DFT results

DFT (PBEsol) run on Ag (Fm-3m), adsorbed atomic S on the (111) surface, S in an fcc hollow at the {100}-microfaceted (A) step of unreconstructed (557), coordinated to 1 step-edge Ag and 2 terrace Ag, terrace width 14.1 Å, S spacing 8.6 Å along the step (remark: not checked against measurements; on a coarse k-mesh; may be a saddle) finished: relative energy ΔE with respect to the preferred site at the step = 0.34 eV
DFT (PBEsol) run on Mo (Im-3m), adsorbed atomic F on the (110) surface, unreconstructed, with the step along [1-11], on the vicinal (5 4 -1) surface with terraces 11.5 Å wide, one F per 8.1 Å of step, with F at the step, bonded to 2 Mo of the terrace and 1 Mo of the step's foot (remark: not checked against measurements; on a coarse k-mesh; may be a saddle) finished: relative energy ΔE with respect to the preferred site at the step = 0.92 eV